WV2SiC4 in P3m1, #156 was studied in PET-OMAD-S (machine-learned potential), where its lowest ω_opt(Γ) (< 0 if imaginary) equals 74.85 1/cm.

Within DFT (LDA), InB4N5 in Imm2 is found to have an electron band mass of 0.49 m0.

Within DFT-r2SCAN, HfTi2Au2NiAl3 in Amm2, #38 is found to have a mean density of states in a window of roughly ±0.2 eV centred on EF of 0.444 states/eV per atom.

Na3Ir3SeS5 in Cm, #8 was studied in DFT-PBEsol (remark: doubtful), where its orientationally averaged effective hole mass (harmonic average) equals 0.915 m0.